compound	symmetry	case	method	remark	result
CaAu₄Ag₂(101) slab	I4/mmm	12.8 Å film	r2SCAN+SOC	doubtful: it includes the strain energy of another functional's geometry	surface formation energy 0.96 J m⁻²
TiMoCN	P-3m1	neutral Ti monovacancy (next to 6 N), 32-atom cell	HSE06	-	D(E) averaged from about 0.4 eV below to about 0.4 eV above EF 0.328 states/eV per atom
Nb₂CN(11-20) slab	P3m1	4.6 Å film	PET-OMAD-S (machine-learned potential)	-	surface formation energy 2.72 J m⁻²
Ca₂LaSbO₆(001) slab	P2₁/c	4.1 Å film	HSE06	-	⟨dNN⟩ 2.068 Å; distance between the top and bottom atomic planes of the slab 3.394 Å; minimum distance between any two atoms 1.942 Å
AgC₄N₃	Ima2	Hg incorporated on the Ag sublattice, 1 in 4	BEEF-vdW	doubtful: it relaxed to a cell whose proportions differ from the given one's by over 8%	total magnetic moment per cell 0.946 μB; largest local spin magnetic moment μ_spin 0.328 μB
Ti₂WNb₂C₅	R3m	neutral Ti monovacancy (site 2 of 2), 40-atom cell	r²SCAN	-	D(E) averaged from about 0.4 eV below to about 0.4 eV above EF 0.287 states/eV per atom
SrMgLaIn	F-43m	neutral La-on-Mg antisite defect, 32-atom cell	PBEsol	-	D(E) averaged from about 0.4 eV below to about 0.4 eV above EF 0.779 states/eV per atom
CdZn5S6	R3	-	LDA (VWN)	-	theoretical max. energy gap near EF 1.688 eV; theoretical occupied-unoccupied gap 1.688 eV